Computed values

## molybdenum disulphide, lattice Mo atom given an initial recoil energy, 2H polytype, bonded to 6 S, 150-atom cell at 0 K, at r2SCAN+rVV10's lattice, kicked about 3° off the line of one of its bonds, towards that neighbour, 3° from pointing at a bonded neighbour, 130° from the c axis, on a line that passes 0.1 Å from the S atom 2.4 Å ahead, one trajectory after a recoil of 17.2 eV
RPBE on r²SCAN geometries results
remark: not checked against measurements
potential energy over the perfect crystal's (at the trajectory's highest frame): 14.21 eV

## cubic germanium [Fd-3m], lattice Ge atom given an initial recoil energy, E_PKA = 9.95 eV, single run, coordination 4 Ge, 144-atom box, 0 K, recoil angle ≈3° to [-1-1-1] and 69° to a PKA-to-neighbor bond vector, impact parameter b = 2.1 Å for Ge 4.2 Å ahead
r²SCAN molecular dynamics results
potential energy over the perfect crystal's (at 5.19 fs): 0.32 eV
potential energy over the perfect crystal's (at 9.67 fs): 0.88 eV
potential energy over the perfect crystal's (at 11.96 fs): 1.19 eV
potential energy over the perfect crystal's (at 19.09 fs): 2.04 eV
potential energy over the perfect crystal's (at 26.62 fs): 2.77 eV
potential energy over the perfect crystal's (at 40.15 fs): 4.05 eV